{"formula": "C_O-H complex near the a-Al2O3/a-InGaZn4O7 interface", "case": "at a depth of 0.3 Å in amorphous Al2O3 from interface 1", "xc": "HSE06", "remark": "one site in one model; a metastable level; the passivant doesn't stay bonded at the defect; includes a wider rearrangement of the stack; this method missed its lab check", "transition level above valence band of amorphous InGaZn4O7 (+5/+4) [eV]": 2.44}
{"formula": "diamond cubic Si", "sg": "Fd-3m", "case": "In on Si's site next to Sn on Si's site, net spin 1 μB at charge 0 and 0 μB at charge -1", "xc": "HSE06 + one-dimensional multiphonon theory", "remark": "the pair isn't bound at some charges; from an extrapolated curve; other routes probably dominate; such values missed their lab check badly, and real capture can be far faster", "direct multiphonon capture cross-section at 300 K (electron capture at charge 0) [cm²]": 1.9e-22, "direct multiphonon capture cross-section at 450 K (electron capture at charge 0) [cm²]": 8.1e-21, "direct multiphonon capture coefficient at 300 K (electron capture at charge 0) [cm³/s]": 4e-15, "activation energy of the capture cross-section near 300 K (electron capture at charge 0) [eV]": 0.25, "direct multiphonon capture cross-section at 300 K (hole capture at charge -1) [cm²]": 9.6e-15, "direct multiphonon capture cross-section at 150 K (hole capture at charge -1) [cm²]": 4.1e-15}
{"formula": "anatase titanium dioxide", "case": "substitutional zinc impurity at the titanium site, spin magnetic moments of 1 and 0 μB in charge states -1 and -2, respectively", "xc": "r²SCAN + one-dimensional multiphonon theory with HSE06 coupling", "remark": "one charge is never the lowest (negative U); the host also self-traps holes; from an extrapolated curve; such values missed their lab check badly, and real capture can be far faster", "direct multiphonon capture cross-section at 300 K (hole capture at charge -2) [cm²]": 1.4e-15}
{"formula": "bare β-Ga2O3(010)", "case": "F atom (in F3Si; bonded to Si; one of 2 alike) of reacted SiF4 (split into F3Si (on Ga and O) and F (on Ga)), coverage 0.73 per nm²", "xc": "r²SCAN ΔSCF on r²SCAN+rVV10 geometries", "remark": "not checked against measurements; the surface is metastable, as it has a lower form; other products may be lower", "core-level F 1s binding-energy shift (relative to F bonded to Si in gaseous SiF4) [eV]": -1.20, "initial-state part of the F 1s shift (relative to F bonded to Si in gaseous SiF4) [eV]": 0.04, "final-state (screening) part of the F 1s shift (relative to F bonded to Si in gaseous SiF4) [eV]": -1.24}